{"formula": "Rb2CeBr6", "sg": "P21/c", "xc": "HSE06", "calculated least direct gap [eV]": 2.73, "calculated band gap with spin-orbit coupling [eV]": 2.50, "calculated least direct gap with spin-orbit coupling [eV]": 2.50}
{"formula": "RbTlSnI4", "sg": "I4mm", "xc": "HSE06", "calculated least direct gap [eV]": 1.13, "calculated band gap with spin-orbit coupling [eV]": 0.91, "calculated least direct gap with spin-orbit coupling [eV]": 0.91}
{"formula": "Hg3Nb2(SO4)F10", "sg": "Fdd2", "xc": "HSE06", "calculated least direct gap [eV]": 3.29, "calculated band gap with spin-orbit coupling [eV]": 3.30, "calculated least direct gap with spin-orbit coupling [eV]": 3.32}
{"formula": "LiPbBrF2", "sg": "Cmcm", "xc": "HSE06", "calculated least direct gap [eV]": 5.17, "calculated band gap with spin-orbit coupling [eV]": 4.24, "calculated least direct gap with spin-orbit coupling [eV]": 4.54}
{"formula": "Rb2ZnMnCl6", "sg": "Fm-3m", "xc": "HSE06", "calculated least direct gap [eV]": 3.47}
{"formula": "Ba3ScMo2O9", "sg": "Cm", "xc": "HSE06", "calculated least direct gap [eV]": 1.54}
{"formula": "CsRb2BP2", "sg": "C2/c", "xc": "HSE06", "calculated least direct gap [eV]": 2.77, "calculated band gap with spin-orbit coupling [eV]": 2.41}
{"formula": "MgOsO4", "sg": "Cmmm", "xc": "r2SCAN", "calculated least direct gap [eV]": 0.45, "calculated band gap with spin-orbit coupling [eV]": 0.54}